Crystal; Space group; Functional; Calculated band gap [eV]; observed
Ti5TaN6; P63/mmc; r2SCAN meta-GGA; 0.00; -
alpha-PbO2-type CaCl2; -; HSE06 hybrid DFT; 7.11; CaCl2 (Pnnm): band gap = 10.5 eV (single crystal, XPS and quantum yield)
Na3AlF6; P21/c; HSE06 hybrid DFT; 9.53; -
monoclinic ZrSi2O6; C2/c; HSE06 hybrid DFT; 6.87; -
Ruddlesden-Popper Sr2ZrO4; I4/mmm; r2SCAN meta-GGA; 3.77; -
Ca2BiF; Cmcm; GW (G0W0@HSE06); 1.51; -
monoclinic Mg2ZnTe3; Cc; QSGW; 3.97; -
monoclinic KMgPO4·6H2O; P21; HSE06 hybrid DFT; 6.65; -
triclinic Na8Ti5O14; P-1; r2SCAN+U; 4.21; -
hexagonal ScHf; P-6m2; r2SCAN meta-GGA; 0.00; -
hexagonal Ba3ZrNb2O9; P63/mmc; r2SCAN meta-GGA; 0.57; -
Mg2SbN3; C2/m; HSE06 hybrid DFT; 3.46; -
triclinic Cu5O2(AsO4)2; P-1; HSE06 hybrid DFT; 3.07; -
orthorhombic Rb2P2S6; Immm; HSE06 hybrid DFT; 2.74; -
rhombohedral Al2Se3; R-3c; r2SCAN meta-GGA; 1.90; Al2Se3 (defect wurtzite, P63mc): band gap = 3.1 eV (300 K)
Hf3AlC; Cmcm; r2SCAN meta-GGA; 0.00; -